First-principles data

HSE06 gives Au9In4 [P-43m] (+3% biaxial strain in the (001) plane) an electronic DOS in a window of about ±0.4 eV centered on the Fermi energy of 0.204 states/eV per atom. v2-sregTM predicts that Ru2Ni6Si3Ge [Pm] has an electronic DOS in a window of about ±0.4 eV centered on the Fermi energy of 0.611 states/eV per atom.